- ZnCd$_5$Se$_6$ (#157): optB86b-vdW (remark: doubtful: it includes the strain energy of another functional's geometry) mixing enthalpy with respect to P63mc CdSe and P63mc ZnSe 2.922 meV atom⁻¹
- Zn2CdSe3 (Cmc21): LDA (VWN) (remark: doubtful: it includes the strain energy of another functional's geometry) mixing enthalpy with respect to P63mc CdSe and P63mc ZnSe 1.842 meV atom⁻¹